Calculated properties

CrGeAl2 (I4/mmm), +5.4% shear strain between [100] and [001] by MS-B86bl => density of states within about 0.4 eV of the Fermi level 0.444 states/eV per atom, largest spin moment on one atom 2.520 μB
tetragonal cesium tetrabromomanganate(II) (No. 139) by HSE06 (remark: not the ground state) => formation energy -1.74 eV per atom